Compound, Space group, Method, Remark, Result, observed
Na₂AlBO₄, "Pc, monoclinic", r²SCAN, -, mass density 2.95 g/cm3; signed distance to the hull of all other phases (positive above) 50 meV atom⁻¹; E_coh 5.49 eV per atom, -
Li₂CuGaP₂, "P-4m2, tetragonal", r2SCAN+rVV10, -, ΔHf -0.54 eV per atom, -
Na₂Ni₂F₉, "R3, rhombohedral", r2SCAN+U, -, cell volume per atom 11.8 Å^3/atom, -
2H-CuAlO2, P63/mmc, HSE06, -, theoretical band gap 3.50 eV, -
Rb₄CO₂(C₂O₄)₂, "P2/m, monoclinic", r²SCAN, -, theoretical band gap 3.39 eV, -
CeIrGe, "Pnma, orthorhombic", r²SCAN, the magnetic order is undecided, largest atomic magnetic moment 0.78 μB; μ_0M_s 0.00 T; absolute DOS spin polarization at EF 0.0 %; energy advantage of parallel spin alignment over the best alternative arrangement -4 meV per magnetic atom, -
CoPd2O4, Imma, r2SCAN+U, -, largest atomic magnetic moment 2.47 μB; μ_0M_s 0.00 T; absolute DOS spin polarization at EF 0.0 %; energy advantage of parallel spin alignment over the best alternative arrangement -9 meV per magnetic atom, -
Fe₃Rh₂, "R-3m, rhombohedral", r²SCAN, -, largest atomic magnetic moment 3.25 μB; μ_0M_s 2.01 T; absolute DOS spin polarization at EF 50 %; energy advantage of parallel spin alignment over the best alternative arrangement 129 meV per magnetic atom, Fe0.6Rh0.4 (alloy): saturation moment per atom = 2.26 μB (0 K)
Mg₄CdPbBi₂, "R3m, rhombohedral", r²SCAN, -, cell volume per atom 27.7 Å^3/atom, -
LiVF3, P6322, r2SCAN+U, -, cell volume per atom 11.2 Å^3/atom, -
CaAg₃Si₂, "P6/mmm, hexagonal", r²SCAN, -, cell volume per atom 19.2 Å^3/atom, -
Co₂FeCl₆, "Pnnm, orthorhombic", r2SCAN+U+rVV10, -, mass density 3.54 g/cm3; signed distance to the hull of all other phases (positive above) 31 meV atom⁻¹, -